crystal; symmetry; case; theory; remark; result
α-quartz GeO2; -; tungsten on the germanium site (WGe); DFT-HSE06; "spin-orbit coupling matters here, and is left out; less sure for a partly filled d or f shell; the host's gap may be too narrow"; "charge-state transition level (1+/2+) under the CBM 2.29 eV; charge-state transition level (0/1+) under the CBM 0.76 eV"
MgCl2(10-14) facet; -; ligand transfer Cl* + SiI(CH3)3 → I* + SiCl(CH3)3, which hands I to a top Mg atom (originally bonded to 5 Cl), simulation cell with a 1.56 nm² cross-section parallel to the surface; r2SCAN+rVV10; "this method missed its lab check on barriers; includes a rearrangement after desorption"; overall barrier height with desorption, max(Ej − Ei) for state j after state i 1.19 eV
clean (-111)-oriented monoclinic ZrO2 surface; -; "C atom (in C3H9Si; bonded to 3 H and Si; one of 3 alike) of reacted SiMe3(OMe) (split into C3H9Si (on O) and CH3O (on Zr)), 0.75 nm⁻² coverage"; r2SCAN ΔSCF on r2SCAN+rVV10 geometries; "its lab check passed, but had no case like this; other products may be lower"; EB(C 1s) (adsorbate-free surface E_vac = 0, calibrated to one experimental line) 289.56 eV
α-Al2O3; R-3c; rhenium on the aluminum site (ReAl), net charge +4 e; DFT-r2SCAN; -; "mean QTAIM charge q(O) of 3 atoms 1.8 Å from the centre of the defect -1.18 e; mean QTAIM charge q(O) of 3 atoms 1.9 Å from the centre of the defect -1.37 e; QTAIM charge of a single Al atom 2.9 Å away from the defect centre 2.50 e; mean QTAIM charge q(Al) of 3 atoms 3.0 Å from the centre of the defect 2.50 e; mean QTAIM charge q(O) of 3 atoms 3.2 Å from the centre of the defect -1.66 e; mean QTAIM charge q(Al) of 2 atoms 3.4 Å from the centre of the defect 2.51 e"